{"formula": "BaMg2As2", "sg": "I4/mmm, #139", "xc": "OFR2", "computed Eg [eV]": 0.71}
{"formula": "Nb3VPt6Zn2", "sg": "I4mm, #107", "xc": "r²SCAN", "density of states N(E) averaged over approximately EF ± 0.4 eV [states/eV per atom]": 0.507, "highest zone-center phonon frequency of the computed cell [cm-1]": 253.6, "enthalpy of mixing ΔH_mix from the P4/mmm end members V2Pt3Zn and Nb2Pt3Zn [meV per atom]": 6.780}
{"formula": "SrCdAsI", "sg": "R-3m, #166", "case": "(0001) in-plane biaxial strain of +2%, no out-of-plane cell relaxation", "xc": "PET-OMat-S+D3(BJ) (machine-learned potential)", "strain energy per atom [meV per atom]": 5.580, "half-trace of the in-plane stress tensor (compression negative) [GPa]": 1.332}
{"formula": "FeAsF6", "sg": "R-3, #148", "xc": "G0W0+BSE", "remark": "not the ground state", "binding energy E_bind of the lowest momentum-direct exciton [eV]": 0.846, "EX (lowest bright state) [eV]": 4.763, "refractive index n at 589 nm with electron-hole interaction": 1.756}
{"formula": "La3Te2S", "sg": "P-3m1, #164", "case": "at 6 GPa", "xc": "r2SCAN+SOC", "density of states N(E) averaged over approximately EF ± 0.2 eV [states/eV per atom]": 0.607}
{"formula": "Sb2Al2N3P", "sg": "P3m1", "xc": "WC", "density of states N(E) averaged over approximately EF ± 0.2 eV [states/eV per atom]": 0.349}
{"formula": "Na2ScBiS4", "sg": "P2/m", "xc": "LDA", "computed direct band gap [eV]": 1.809}
{"formula": "LiZrSe2", "sg": "P-3m1, #164", "case": "under uniaxial strain of -1.5% in the [0001] direction", "xc": "r²SCAN", "mean lateral strain ε_lat [%]": 0.250}
{"formula": "Ba8Ni3Pt", "sg": "R-3m, #166", "xc": "r²SCAN", "ΔEf [eV/atom]": -0.11}
{"formula": "Na2PbSnCl6", "sg": "R3, #146", "case": "-3% axial strain along [0001] at fixed cross-section", "xc": "PBEsol", "computed Eg [eV]": 3.16}
{"formula": "Ti2CuAg3", "sg": "P-6m2, #187", "case": "+1.5% isotropic strain within the (11-20) plane", "xc": "PBEsol", "remark": "without LO-TO splitting", "highest Γ-point phonon frequency [cm-1]": 217}
{"formula": "Ge5S2Te3", "sg": "Cm", "xc": "PET-OMat-S (machine-learned potential)", "remark": "without LO-TO splitting", "highest Γ-point phonon frequency [cm-1]": 252}
{"formula": "SnZrS3Se", "sg": "Cm, #8", "xc": "r2SCAN+D3(BJ)", "ΔEf [eV/atom]": -1.12}
{"formula": "PbSnSSe", "sg": "R3m, #160", "case": "under uniaxial strain of +1.6% in the [1-100] direction", "xc": "r2SCAN+rVV10", "strain energy per atom [meV per atom]": 0.228, "longitudinal stress in uniaxial tension (+) or compression (−) [GPa]": 0.387}
{"formula": "ordered Ge0.75Sn0.25S0.5Se0.5", "sg": "Cmmm, #65", "xc": "PBEsol", "volume [Å³/atom]": 21.5}
{"formula": "Y3In", "sg": "P4/mmm, #123", "xc": "PBEsol", "(ρλ)_avg over directions [10⁻¹⁶ Ω m²]": 15.82, "ρλ perpendicular to the c-axis [10⁻¹⁶ Ω m²]": 16.95, "isotropic Poisson ratio (VRH)": 0.274, "longitudinal sound speed in the polycrystalline material [km s⁻¹]": 3.871, "transverse elastic wave velocity in the polycrystal [km s⁻¹]": 2.160, "Debye temperature (elastic) [K]": 234.1}